compound & space group & case & method & remark & specific surface energy [J m-2] \\
\hline
C6 Ta5 Zr1 & Cmmm & (0 1 0) slab, 20.1-Å-thick slab & r2SCAN & - & 1.67 \\
Al3 Cu1 Ni2 & P4/mmm & (1 1 0) slab, 6.1-Å-thick slab & PBEsol & - & 1.61 \\
SrSnO3 & R-3c & (11-20) surface, 11.5 Å film & PBEsol & - & 1.23 \\
Cu7 Rh3 & C2/m & (1 1 0) slab, 7.0-Å-thick slab & r2SCAN & - & 2.04 \\
As2 Na2 Th1 & P-3m1 & (10-11) slab, 10.3-Å-thick slab & MACE-MPA-0 (machine-learned potential) & - & 1.06 \\
Mo3 Ta1 Ti2 & P4mm & (1 1 0) slab, 6.7-Å-thick slab & PET-OMAD-S (machine-learned potential) & - & 2.47 \\
Ag2 Ca1 In1 & P6_3/mmc & (10-10) slab, 8.2-Å-thick slab & HSE06 & doubtful: it includes the strain energy of another functional's geometry & 0.92 \\
Ge5Te6 & C2/m & (110) surface, 11.6 Å film & PBEsol & - & 0.26 \\
Br4 Cs2 I2 Sn1 & I4/mmm & (1 0 0) slab, 11.9-Å-thick slab & r2SCAN & - & 0.10 \\
Ga5As4Sb & I-4m2 & (100) surface, 4.1 Å film & SevenNet-0 (machine-learned potential) & - & 0.38 \\
Mo5 Nb6 Pt1 & Immm & (0 0 1) slab, 20.3-Å-thick slab & r²SCAN+D3(BJ) & - & 3.52 \\
lead(II) oxide & P2_12_12_1 & (1 0 0) slab, 7.9-Å-thick slab & MACE-MPA-0 (machine-learned potential) & - & 0.28 \\